cluster of 3 antimony atoms on hydroxylated monoclinic HfO<sub>2</sub>(-111) with terminal and bridging OH densities of 2.3 and 2.3 per nm², no reaction with the surface
functional: r²SCAN+rVV10
remark: this method missed its lab check
flat-lying to heaped or upright conversion energy: 0.04 eV

a 4-atom Mg cluster on α-cristobalite SiO2(101) with 4.9 F per nm², unreacted with the surface
functional: rev-vdW-DF2
remark: the same calculation in r2SCAN+rVV10 missed its lab check; the flat form may be barely stable, or a saddle; the flat form isn't level
flat-lying to heaped or upright conversion energy: -0.50 eV

a 6-atom Zn cluster on bare TiN(100), unreacted with the surface
functional: PBEsol
remark: the same calculation in r2SCAN+rVV10 missed its lab check; a larger cell may hold a lower, longer shape
flat-lying to heaped or upright conversion energy: 0.30 eV